Computed values

formula	system	method	remark	result
α-cristobalite SiO2(101) at a hydroxyl coverage of 4.9 nm⁻² (one OH per silanol Si)	reaction O-SnMe3* + NH3 → O-SnMe2(NH2)* + CH4 (co-reactant's ligand exchange; following O-H* + SnMe4 → O-SnMe3* + CH4; the grafted Sn is bonded to one O of the surface), periodic cell with a 1.63 nm² cross section	r²SCAN+rVV10	-	zero-point correction to the activation barrier (from the adsorbed state) -0.10 eV; zero-point correction to the transition-state energy (relative to the separated reactants) -0.02 eV; zero-point correction to the adsorption energy before reaction 0.08 eV; zero-point correction to the reaction energy (from the separated reactants to the separated products) 0.02 eV
a-Ta2O5 with 4.7 OH/nm²	reaction O-Zr(C5H5)(NMe2)2* + H2O → O-Zr(C5H5)(NMe2)(OH)* + HNMe2 (co-reactant's ligand exchange; following O-H* + ZrCp(NMe2)3 → O-Zr(C5H5)(NMe2)2* + HNMe2; the grafted Zr is bonded to one O of the surface; one surface proton has also moved), 1.27 nm² slab cell	r²SCAN+rVV10	one patch of a glass that a learned potential made; the starting surface has a lower form	zero-point correction to the activation barrier (from an intermediate) 0.01 eV; zero-point correction to the transition-state energy (relative to the separated reactants) 0.19 eV; zero-point correction to the adsorption energy before reaction 0.12 eV
2×1 reconstruction of the clean Si(001) surface	reaction SiH2Cl2(g) → SiHCl2* + H* (dissociative adsorption; SiHCl2 goes to the Sb atom and H to the Si atom) at the two atoms of one dimer (bare Si and bare Sb), 2.36 nm² slab cell	r²SCAN+rVV10	a bare dimer is flat rather than buckled in some state; the saddle covers only part of the step	zero-point correction to the activation barrier (from the adsorbed state) -0.05 eV; zero-point correction to the transition-state energy (relative to the separated reactants) -0.04 eV
dimerized Si(100)-(2×1) with one terminal Si-F bond per dimer atom	etch step Br2(g) → Br (on a further Si) + Br (on a further Si), with the surface's Si-Si parted (the first reaction of Br2 near the Si-Si back bond of (*Si)SiF3; once the site has reacted with 2 F2), periodic slab with a lateral area of 1.18 nm²	r²SCAN+rVV10	-	zero-point correction to the activation barrier (from the adsorbed state) -0.01 eV; zero-point correction to the transition-state energy (relative to the separated reactants) 0.00 eV; zero-point correction to the adsorption energy before reaction 0.01 eV; zero-point correction to the reaction energy (from the separated reactants to the product) 0.03 eV